Calculated properties

isolated neutral Ar–Se diatomic system, lowest electronic state found, relative to the separated-atom limit by scalar-relativistic LDA (remark: not checked against measurements) -> V(r = 3 Å) -0.062 eV, V(r = 3.25 Å) -0.076 eV